Computed values

Br6OSr4 in P63mc
functional: DD-r2SCANH with spin-orbit coupling
theoretical VBM–CBM gap: 7.09 eV

K2NiPtF6 in P4/m
functional: r2SCAN+U
theoretical VBM–CBM gap: 1.69 eV

AsMn4RbTe3 in Cmcm
functional: r2SCAN+rVV10
max. atomic moment: 4.04 μ_B
saturation magnetization: 0.00 T
ferromagnetic stabilization energy relative to the lowest competing magnetic order: -381 meV per magnetic atom

CsGaGe2Te6 in P1
functional: HSEsol
volume: 35.0 Å3/atom

IrSi3Y2 in P6/mmm
functional: r²SCAN
ΔH_f: -1.00 eV atom⁻¹

As3KMn3Na2 in P4/nmm
functional: r²SCAN
theoretical E_g^dir: 1.21 eV

Co5Li4O10 in R-3m
functional: r²SCAN
ΔH_f: -1.64 eV atom⁻¹

ordered Sr0.5Ca0.5Ru2As2 in C2/m
functional: r²SCAN
magnetic moment per atom: 0.00 Bohr magnetons per atom

vacancy-ordered double perovskite Cs2SnBr6 in Fm-3m
functional: HSE06
theoretical VBM–CBM gap: 2.36 eV

ordered Mg0.75Zn0.25S in P-43m
functional: r²SCAN
theoretical density: 2.53 g/cc
energy relative to competing phases: 35 meV/atom
E_coh: 3.77 eV atom⁻¹

Ba2SbO4 in I4/mmm
functional: r2SCAN+rVV10
magnetic moment per atom: 0.00 Bohr magnetons per atom

CuKTe in P63/mmc
functional: HSE06
theoretical E_g^dir: 1.66 eV

KNaAl2S4 in I422
functional: HSEsol
theoretical E_g^dir: 4.46 eV
theoretical density: 2.42 g/cc
energy relative to competing phases: 55 meV/atom

LaNi2Si2 in I4/mmm
functional: r²SCAN
shear modulus μ: 64 GPa
Young's modulus of elasticity: 164 GPa

BaCo4LaP4 in P4/mmm
functional: r²SCAN
volume: 16.9 Å3/atom

LiAgO2 in C2/m
functional: r²SCAN
theoretical density: 5.64 g/cc
energy relative to competing phases: 44 meV/atom
E_coh: 3.39 eV atom⁻¹

Cu3LuMn4O12 in Im-3
functional: r²SCAN
theoretical density: 6.86 g/cc
E_coh: 5.05 eV atom⁻¹
N(E_F): 0.20 per eV per atom

MnRh2Sc in Fm-3m
functional: r2SCAN+rVV10
max. atomic moment: 3.93 μ_B
saturation magnetization: 0.86 T
magnitude of the spin polarisation of the Fermi-level density of states: 49 %
ferromagnetic stabilization energy relative to the lowest competing magnetic order: 33.4 meV per magnetic atom

NaLuF4 in P3
functional: r²SCAN
volume: 11.6 Å3/atom

NaO4 in C2/m
functional: r²SCAN
magnetic moment per atom: 0.00 Bohr magnetons per atom

LiS2V in R-3m
functional: r²SCAN
energy relative to competing phases: 14 meV/atom

BaSn3 in P63/mmc
functional: PBE
ΔH_f: -0.47 eV atom⁻¹
experimental value: formation enthalpy = -194.6 kJ/mol, or -0.5042 eV/atom

CrN2Ti in Pmm2
functional: PBE
magnetic moment per atom: 0.00 Bohr magnetons per atom

tetragonal AsCuMn
functional: r2SCAN+rVV10
theoretical density: 7.22 g/cc
E_coh: 3.80 eV atom⁻¹
N(E_F): 0.15 per eV per atom